PBEsol gives Ge6SiC (P3m1) ((0001) plane strained biaxially by -0.75%) a calculated energy gap of 0.00 eV.